First-principles data

When monolayer CdBr2 stacked on monolayer Bi2Se3 is calculated with r2SCAN+rVV10, the interlayer adhesion energy is 10.9 meV/Å², the vertical distance between the layers is 3.44 angstrom and the potential step due to the interface dipole is -0.0420 eV.
We ran r2SCAN+rVV10 on the P-6m2 NbN(10-10)/I-42m Cu2HgSiTe4(001) interface and found that its smallest cross-interface atomic separation is 1.96 angstrom and its interface dipole potential step ΔV is 0.975 eV.
We ran r2SCAN+rVV10 on Fm-3m Al(100) on P4/nmm BiOI(001), fit 2 and found that its smallest cross-interface atomic separation is 3.50 angstrom and its interface dipole potential step ΔV is -0.195 eV.
When F-43m AlP(100) with a Pnma InSbS3(001) overlayer is calculated with r2SCAN+rVV10 with HSE06 band edges, the barrier height for holes going from InSbS3 to AlP is -0.0516 eV and the barrier height for electrons going from AlP to InSbS3 is -0.165 eV.
When the Rh(111)–single-layer MoSSe (S side down) interface is calculated with r2SCAN+rVV10, the unrelaxed separation energy per unit area is 1.66 J/m^2, the vertical distance between the monolayer and the surface is 2.16 angstrom, the work function Φ of the contact is 5.21 eV and the change in vacuum level upon adsorption of the 2D material is -0.849 eV.
When the Pm-3m YAg(110)/Pm-3m LaZn(110) interface is calculated with r2SCAN+rVV10, the interface separation energy is 2.22 J/m^2, the smallest cross-interface atomic separation is 3.13 angstrom and the Φ(YAg) − Φ(LaZn) is 0.0832 eV.
We ran r2SCAN+rVV10 on the P21 HfZrO4(10-2) [ferroelectric hafnia (210)]/Pnma Ca2GeO4(010) interface and found that its interface separation energy is 2.20 J/m^2, its smallest cross-interface atomic separation is 2.02 angstrom and its interface dipole potential step ΔV is 0.900 eV.
We ran r2SCAN+rVV10 on I-42m Zr3GeO8(001) on P41212 SiO2(001) and found that its smallest cross-interface atomic separation is 1.65 angstrom and its interface dipole potential step ΔV is -1.03 eV.
When InGa3O6 (P-1) is calculated with r2SCAN, the volume per atom is 11 Å3/atom.
When the Im-3m Nb(110)/Cmc21 Al4CO4(110) interface, lattice match 2 is calculated with r2SCAN+rVV10 (remark: this method failed a lab check: work of separation), the interface separation energy is 1.45 J/m^2.
When F-43m AlSb(110) with a Pm-3m Na3OCl(110) overlayer is calculated with r2SCAN+rVV10 with HSE06 band edges, the barrier height for holes going from Na3OCl to AlSb is -3.40 eV and the barrier height for electrons going from AlSb to Na3OCl is -1.29 eV.
We ran r2SCAN+rVV10 on the Im-3m W(110)/I4/mmm Ba2ZnN2(110) interface (remark: this method failed a lab check: work of separation) and found that its interface separation energy is 2.90 J/m^2.
When Cu(111) on In2O3(01−12) (corundum structure) is calculated with r2SCAN+rVV10, the interface distance d_int is 1.83 angstrom.
When Fm-3m BaO(100) with a Pa-3 RuS2(100) overlayer is calculated with r2SCAN+rVV10 with HSE06 band edges, the barrier height for holes going from RuS2 to BaO is -0.768 eV and the barrier height for electrons going from BaO to RuS2 is -2.25 eV.
When the Fm-3m Pt(100)/P4/nmm ThOS(001) interface is calculated with r2SCAN+rVV10 (remark: this method failed a lab check: work of separation), the interface separation energy is 2.36 J/m^2.
When the Fm-3m GeTe(100)/F-43m GaAs(110) interface is calculated with r2SCAN+rVV10, the interface separation energy is 0.668 J/m^2, the smallest cross-interface atomic separation is 2.52 angstrom and the interface dipole potential step ΔV is -0.859 eV.